DFT results

| compound | symmetry | functional | compression modulus [GPa] |
|---|---|---|---|
| GaPdPt2 | Fmmm, #69 | DFT (r2SCAN) | 209 |
| Gd2Ge5Ru3 | Ibam, #72 | DFT (r2SCAN) | 147 |
| Sc8AsSe4S3 | R-3m | DFT (r2SCAN) | 93 |
| SSe2Sn3 | Immm, #71 | r²SCAN+rVV10 | 57 |
| Ga2Mn2Si | P-3m1, #164 | DFT (r2SCAN) | 113 |
| Pt2Cu5Au2 | C2/m | DFT (r2SCAN) | 182 |
| InNb5 | P4/mmm, #123 | DFT (r2SCAN) | 159 |
| Al5Pt3Zr2 | Cmc2_1, #36 | DFT (r2SCAN) | 150 |